Simulation summary

At the HSE06 on r²SCAN geometries level, an O atom (bonded to 1 In, 1 Ga and 1 Zn; 2.65 Å from the defect) at interstitial H (charge -1; as H on metal; nearest metals Ga at 1.6 Å, Zn at 2.4 Å, Ga at 3.3 Å, Zn at 3.4 Å and Zn at 3.5 Å) in InGaZnO₄ in a low-density amorphous state at 4.75 g/cm³ (remark: such values missed their lab check; a learned potential made the glass; usually not the lowest form at this charge) shows a nuclear quadrupole coupling constant C_Q of ¹⁷O of 4.09 MHz.